DFT results

crystal & system & functional & remark & result \\
\hline
bare TiN(100) & MoCl5 adsorbed on a full inhibitor layer of iodoethane (bound by EtI → C2H5* + I*; 1.7 per nm²), less one molecule per cell,, 1.78 nm² cell & transition-state theory on rev-vdW-DF2//r2SCAN+rVV10 & not checked against measurements; its electronic state is in doubt; the inhibitors move aside, over an unknown barrier; with estimated vibrations & Arrhenius activation energy E$_{a}$,des for desorption of the intact molecule, T = 400 °C 5.35 eV; log10 of the first-order rate constant for molecular desorption in s⁻¹ at 250 °C -32.3; log10 of the first-order rate constant for molecular desorption in s⁻¹ at 400 °C -20.8; log10 of the first-order rate constant for molecular desorption in s⁻¹ at 550 °C -13.5 \\
amorphous HfO2 with 6.7 OH per nm² & tetrakis(dimethylamido)hafnium adsorbed on a full inhibitor layer of dichlorodimethylsilane (bound by SiMe2Cl2 + H* → SiC2H6Cl* + HCl; 3.3 per nm²), 1.19 nm² cell & transition-state theory on optB88-vdW//r2SCAN+rVV10 & not checked against measurements; one patch of a glass that a learned potential made; with estimated vibrations & Arrhenius activation energy E$_{a}$,des for desorption of the intact molecule, T = 250 °C 0.87 eV; log10 of the first-order rate constant for molecular desorption in s⁻¹ at 150 °C 8.7; log10 of the first-order rate constant for molecular desorption in s⁻¹ at 250 °C 10.7; log10 of the first-order rate constant for molecular desorption in s⁻¹ at 350 °C 12.0 \\
a-Si$_{3}$N$_{4}$ with 4.3 NH$_{2}$/nm² and 4.3 NH/nm² & tricarbonyl(trimethylenemethane)ruthenium adsorbed on a full inhibitor layer of octylphosphonic acid (bound by OctPO3H2 + NH2* → PC8H18O3* + NH3; 4.3 per nm²), less one molecule per cell,, lateral cell area: 1.16 nm² & transition-state theory on rev-vdW-DF2//r2SCAN+rVV10 & not checked against measurements; energies may be too low, as the slab itself rearranged; one patch of a glass that a learned potential made; the reference layer relaxed to a lower form; the slab has a lower form; with estimated vibrations & Arrhenius activation energy E$_{a}$,des for desorption of the intact molecule, T = 250 °C 0.52 eV; log10 of the first-order rate constant for molecular desorption in s⁻¹ at 150 °C 11.4; log10 of the first-order rate constant for molecular desorption in s⁻¹ at 250 °C 12.6 \\
amorphous InGaZnO$_{4}$ with 6.9 OH/nm² & methoxo(methyl)bis(methylcyclopentadienyl)hafnium adsorbed, lateral cell area: 1.16 nm² & transition-state theory on rev-vdW-DF2//r2SCAN+rVV10 & not checked against measurements; one patch of a glass that a learned potential made; the slab has a lower form & Arrhenius activation energy E$_{a}$,des for desorption of the intact molecule, T = 250 °C 1.21 eV; log10 of the first-order rate constant for molecular desorption in s⁻¹ at 150 °C 7.7; log10 of the first-order rate constant for molecular desorption in s⁻¹ at 250 °C 10.5; log10 of the first-order rate constant for molecular desorption in s⁻¹ at 350 °C 12.3 \\
Si$_{0.5}$Ge$_{0.5}$(100) carrying OH on the Si and H on the Ge of each dimer, alternately on either side of the row & MoCl5 adsorbed on a full inhibitor layer of (dimethylamino)trimethylsilane (bound by SiMe3(NMe2) + H* → SiC3H9* + C2H7N; 3.3 per nm²), lateral cell area: 1.22 nm² & transition-state theory on HSE06-D3(BJ)//r2SCAN+rVV10 & not checked against measurements; its electronic state is in doubt; one random arrangement of the alloy; with estimated vibrations & Arrhenius activation energy E$_{a}$,des for desorption of the intact molecule, T = 400 °C 0.54 eV; log10 of the first-order rate constant for molecular desorption in s⁻¹ at 250 °C 11.3; log10 of the first-order rate constant for molecular desorption in s⁻¹ at 400 °C 12.5; log10 of the first-order rate constant for molecular desorption in s⁻¹ at 550 °C 13.2 \\
clean Ru(0001) & H2 adsorbed on a full inhibitor layer of 2,2,6,6-tetramethyl-3,5-heptanedione (enol) (bound by Hthd → C11H19O2* + ½ H2; 1.9 per nm²), lateral cell area: 1.57 nm² & transition-state theory on r2SCAN+rVV10 & this method missed its lab check on layers' densities and losses & Arrhenius activation energy E$_{a}$,des for desorption of the intact molecule, T = 250 °C 0.57 eV; log10 of the prefactor of molecular desorption in s⁻¹ at 250 °C 15.1; log10 of the first-order rate constant for molecular desorption in s⁻¹ at 150 °C 8.3; log10 of the first-order rate constant for molecular desorption in s⁻¹ at 250 °C 9.6; log10 of the first-order rate constant for molecular desorption in s⁻¹ at 350 °C 10.5; log10 of the first-order rate constant for molecular desorption in s⁻¹ at 450 °C 11.1 \\
bare Cu(111) & dimethylbis(methylcyclopentadienyl)hafnium adsorbed, 1.48 nm² cell & transition-state theory on optB88-vdW//r2SCAN+rVV10 & not checked against measurements & Arrhenius activation energy E$_{a}$,des for desorption of the intact molecule, T = 250 °C 0.97 eV; log10 of the first-order rate constant for molecular desorption in s⁻¹ at 150 °C 5.4; log10 of the first-order rate constant for molecular desorption in s⁻¹ at 250 °C 7.7; log10 of the first-order rate constant for molecular desorption in s⁻¹ at 350 °C 9.1; log10 of the first-order rate constant for molecular desorption in s⁻¹ at 450 °C 10.2 \\
model native oxide of W: a-WO$_{3}$, 4.1 OH nm⁻² & MoO2Cl2 adsorbed on a full inhibitor layer of trimethoxy(propyl)silane (bound by Si(nPr)(OMe)3 + H* → SiC5H13O2* + CH4O; 2.0 per nm²), less one molecule per cell,, lateral cell area: 1.46 nm² & transition-state theory on rev-vdW-DF2//r2SCAN+rVV10 & not checked against measurements; one patch of a glass that a learned potential made; with estimated vibrations & Arrhenius activation energy E$_{a}$,des for desorption of the intact molecule, T = 400 °C 0.69 eV; log10 of the first-order rate constant for molecular desorption in s⁻¹ at 250 °C 11.2; log10 of the first-order rate constant for molecular desorption in s⁻¹ at 400 °C 12.7 \\
clean Pt(111) & MoCl5 adsorbed on a full inhibitor layer of butylphosphonic acid (bound by BuPO3H2 → PC4H10O3* + ½ H2; 4.8 per nm²), lateral cell area: 1.67 nm² & transition-state theory on optB88-vdW//r2SCAN+rVV10 & not checked against measurements; with estimated vibrations & Arrhenius activation energy E$_{a}$,des for desorption of the intact molecule, T = 400 °C 0.98 eV; log10 of the first-order rate constant for molecular desorption in s⁻¹ at 250 °C 8.7; log10 of the first-order rate constant for molecular desorption in s⁻¹ at 400 °C 10.9; log10 of the first-order rate constant for molecular desorption in s⁻¹ at 550 °C 12.2 \\
amorphous Al2O3 with 7.2 OH per nm² & WOCl4 adsorbed on a full inhibitor layer of (dimethylamino)trimethylsilane (bound by SiMe3(NMe2) + H* → SiC3H9* + C2H7N; 2.7 per nm²), less one molecule per cell,, 1.11 nm² cell & transition-state theory on ωB97M-V//r2SCAN+rVV10 & not checked against measurements; one patch of a glass that a learned potential made; the adsorbed precursor has a lower state, perhaps behind a barrier; the slab has a lower form; with estimated vibrations & Arrhenius activation energy E$_{a}$,des for desorption of the intact molecule, T = 400 °C 1.43 eV; log10 of the first-order rate constant for molecular desorption in s⁻¹ at 250 °C 3.9; log10 of the first-order rate constant for molecular desorption in s⁻¹ at 400 °C 7.0; log10 of the first-order rate constant for molecular desorption in s⁻¹ at 550 °C 8.9 \\
clean W(110) & triisobutylaluminium adsorbed on a full inhibitor layer of aniline (bound by aniline → C6H6N* + ½ H2; 2.7 per nm²), less one molecule per cell,, lateral cell area: 1.48 nm² & transition-state theory on r2SCAN+rVV10 & not checked against measurements; with estimated vibrations & Arrhenius activation energy E$_{a}$,des for desorption of the intact molecule, T = 250 °C 1.77 eV; log10 of the prefactor of molecular desorption in s⁻¹ at 250 °C 19.4; log10 of the first-order rate constant for molecular desorption in s⁻¹ at 150 °C -1.7; log10 of the first-order rate constant for molecular desorption in s⁻¹ at 250 °C 2.4; log10 of the first-order rate constant for molecular desorption in s⁻¹ at 350 °C 5.1 \\
pristine cubic TaN(100), distorted & MoCl5 adsorbed, lateral cell area: 1.54 nm² & transition-state theory on rev-vdW-DF2//r2SCAN+rVV10 & not checked against measurements; a structure isn't fully relaxed; includes a rearrangement of the surface; its electronic state is in doubt; the ideal slab's distortion is peculiar to this cell & Arrhenius activation energy E$_{a}$,des for desorption of the intact molecule, T = 250 °C 6.95 eV; log10 of the first-order rate constant for molecular desorption in s⁻¹ at 150 °C -63.4; log10 of the first-order rate constant for molecular desorption in s⁻¹ at 250 °C -47.5; log10 of the first-order rate constant for molecular desorption in s⁻¹ at 350 °C -36.8; log10 of the first-order rate constant for molecular desorption in s⁻¹ at 450 °C -29.1 \\
amorphous SiO$_{2}$ with 4.1 OH/nm² & MoO2Cl2 adsorbed on a full inhibitor layer of phenylphosphonic acid (bound by PhPO3H2 + OH* → PC6H6O3* + H2O; 3.4 per nm²), lateral cell area: 1.45 nm² & transition-state theory on optB88-vdW//r2SCAN+rVV10 & not checked against measurements; one patch of a glass that a learned potential made; the slab has a lower form; with estimated vibrations & Arrhenius activation energy E$_{a}$,des for desorption of the intact molecule, T = 400 °C 1.07 eV; log10 of the first-order rate constant for molecular desorption in s⁻¹ at 250 °C 7.6; log10 of the first-order rate constant for molecular desorption in s⁻¹ at 400 °C 9.9; log10 of the first-order rate constant for molecular desorption in s⁻¹ at 550 °C 11.4 \\
bare Mo(110) & MoO2Cl2 adsorbed on a full inhibitor layer of iodoethane (bound by EtI → C2H5* + I*; 2.6 per nm²), less one molecule per cell,, 1.54 nm² cell & transition-state theory on r2SCAN+rVV10 & not checked against measurements; with estimated vibrations & Arrhenius activation energy E$_{a}$,des for desorption of the intact molecule, T = 400 °C 3.63 eV; log10 of the prefactor of molecular desorption in s⁻¹ at 400 °C 18.2; log10 of the first-order rate constant for molecular desorption in s⁻¹ at 250 °C -16.9; log10 of the first-order rate constant for molecular desorption in s⁻¹ at 400 °C -9.0; log10 of the first-order rate constant for molecular desorption in s⁻¹ at 550 °C -4.1 \\
bare CoSi2(111), ending in a Si-Co-Si trilayer & MoO2Cl2 adsorbed on a full inhibitor layer of butanethiol (bound by BuSH → C4H9S* + H*; 3.6 per nm²), less one molecule per cell,, 1.10 nm² cell & transition-state theory on optB88-vdW//r2SCAN+rVV10 & not checked against measurements; with estimated vibrations & Arrhenius activation energy E$_{a}$,des for desorption of the intact molecule, T = 400 °C 2.06 eV; log10 of the first-order rate constant for molecular desorption in s⁻¹ at 250 °C -0.6; log10 of the first-order rate constant for molecular desorption in s⁻¹ at 400 °C 3.9; log10 of the first-order rate constant for molecular desorption in s⁻¹ at 550 °C 6.7 \\
disordered RuO2 layer on Ru(0001), with 3.8 OH per nm² (a model of ruthenium's native oxide) & HfCl4 adsorbed on a full inhibitor layer of butanethiol (bound by BuSH + OH* → C4H9S* + H2O; 3.8 per nm²), 1.57 nm² cell & transition-state theory on optB88-vdW//r2SCAN+rVV10 & not checked against measurements; its electronic state is in doubt; one patch of a glass that a learned potential made; with estimated vibrations & Arrhenius activation energy E$_{a}$,des for desorption of the intact molecule, T = 250 °C 1.22 eV; log10 of the first-order rate constant for molecular desorption in s⁻¹ at 150 °C 4.2; log10 of the first-order rate constant for molecular desorption in s⁻¹ at 250 °C 7.0; log10 of the first-order rate constant for molecular desorption in s⁻¹ at 350 °C 8.9 \\
amorphous MoO$_{3}$ slab with a surface OH density of 4.1 per nm², modeling the native oxide on molybdenum & tricarbonyl(trimethylenemethane)ruthenium adsorbed on a full inhibitor layer of butylphosphonic acid (bound by BuPO3H2 + OH* → PC4H10O3* + H2O; 3.4 per nm²), less one molecule per cell,, lateral cell area: 1.46 nm² & transition-state theory on HSE06-D3(BJ)//r2SCAN+rVV10 & not checked against measurements; a structure isn't fully relaxed; one patch of a glass that a learned potential made; the reference layer relaxed to a lower form; with estimated vibrations & Arrhenius activation energy E$_{a}$,des for desorption of the intact molecule, T = 250 °C 0.48 eV; log10 of the first-order rate constant for molecular desorption in s⁻¹ at 150 °C 11.8; log10 of the first-order rate constant for molecular desorption in s⁻¹ at 250 °C 12.9 \\
silicon (100)-(2×1) surface in which every dimer carries one NH$_{2}$ group and one hydrogen atom (NH$_{2}$ always on the same side of the row) & MoO2Cl2 adsorbed on a full inhibitor layer of butanethiol (bound by BuSH + NH2* → C4H9S* + NH3; 3.4 per nm²), less one molecule per cell,, lateral cell area: 1.18 nm² & transition-state theory on r2SCAN+rVV10 & not checked against measurements; with estimated vibrations & Arrhenius activation energy E$_{a}$,des for desorption of the intact molecule, T = 400 °C 1.12 eV; log10 of the prefactor of molecular desorption in s⁻¹ at 400 °C 16.1; log10 of the first-order rate constant for molecular desorption in s⁻¹ at 250 °C 5.3; log10 of the first-order rate constant for molecular desorption in s⁻¹ at 400 °C 7.7; log10 of the first-order rate constant for molecular desorption in s⁻¹ at 550 °C 9.3 \\
pristine C54-TiSi$_{2}$(001) & tris(acetylacetonato)ruthenium adsorbed, lateral cell area: 1.57 nm² & transition-state theory on rev-vdW-DF2//r2SCAN+rVV10 & not checked against measurements; crowded by its periodic images; the adsorbed molecule has a nearly broken bond; the slab has a lower form & Arrhenius activation energy E$_{a}$,des for desorption of the intact molecule, T = 250 °C 6.39 eV; log10 of the first-order rate constant for molecular desorption in s⁻¹ at 150 °C -52.9; log10 of the first-order rate constant for molecular desorption in s⁻¹ at 250 °C -38.4; log10 of the first-order rate constant for molecular desorption in s⁻¹ at 350 °C -28.5; log10 of the first-order rate constant for molecular desorption in s⁻¹ at 450 °C -21.4 \\
bare TiC(100) surface & (cyclopentadienyl)tris(dimethylamido)hafnium adsorbed, lateral cell area: 1.21 nm² & transition-state theory on r2SCAN+rVV10 & not checked against measurements & Arrhenius activation energy E$_{a}$,des for desorption of the intact molecule, T = 250 °C 1.50 eV; log10 of the prefactor of molecular desorption in s⁻¹ at 250 °C 23.1; log10 of the first-order rate constant for molecular desorption in s⁻¹ at 150 °C 5.2; log10 of the first-order rate constant for molecular desorption in s⁻¹ at 250 °C 8.7; log10 of the first-order rate constant for molecular desorption in s⁻¹ at 350 °C 11.0; log10 of the first-order rate constant for molecular desorption in s⁻¹ at 450 °C 12.6 \\